clean (0001) surface of ruthenium, reaction Hf(MeCp)2Me2 → C14H19Hf* + H* (by C-H scission; Hf(MeCp)2Me2 = dimethylbis(methylcyclopentadienyl)hafnium) at a full inhibitor layer of aniline (bound by aniline → C6H6N* + ½ H2; 1.9 per nm²), less one molecule per cell,, 1.57 nm² cell; r²SCAN+rVV10; C–H distance between the reacting atoms in the transition state: 1.50 Å; H–Ru distance between the reacting atoms in the transition state: 1.74 Å; C–Ru distance between the reacting atoms in the transition state: 2.15 Å
clean (110) surface of tungsten, reaction Hf(NMe2)4 → C8H23HfN4* + H* (by C-H scission; Hf(NMe2)4 = tetrakis(dimethylamido)hafnium) at a full inhibitor layer of pinacolborane (bound by HBpin → BC6H12O2* + ½ H2; 2.7 per nm²), 1.48 nm² cell; r²SCAN+rVV10; C–H distance between the reacting atoms in the transition state: 1.85 Å; H–W distance between the reacting atoms in the transition state: 1.96 Å; C–W distance between the reacting atoms in the transition state: 3.18 Å
clean (111) surface of copper, reaction AlEt3 → C6H14Al* + H* (by C-H scission; AlEt3 = triethylaluminium) at a full inhibitor layer of aniline (bound by aniline → C6H6N* + ½ H2; 5.4 per nm²), less one molecule per cell,, 1.48 nm² cell; r²SCAN+rVV10; C–H distance between the reacting atoms in the transition state: 2.39 Å; H–Cu distance between the reacting atoms in the transition state: 1.72 Å; C–Cu distance between the reacting atoms in the transition state: 2.60 Å